DFT results

Formula  Symmetry  System  Functional  Result
MgS  R3m  -  DFT (PBEsol)  Debye temperature derived from elastic moduli 349.4 K
Hf3FeCo2  P-3m1  +4.5% shear strain between [11-20] and [1-100]  DFT (PBEsol)  average nearest-neighbor distance 2.641 angstrom; shortest bond length from Hf to its first coordination sphere 2.635 angstrom; longest Hf–X distance (X = first-shell neighbor) 2.741 angstrom
Mg₂Y₂Rh₄SnSi₃  C2/m, monoclinic  -  r2SCAN+SOC  density of states within about 0.4 eV of the Fermi energy 0.432 states/eV per atom
TiNi₂Si₃  R3m, rhombohedral  -  HLE17  density of states within about 0.2 eV of the Fermi energy 0.372 states/eV per atom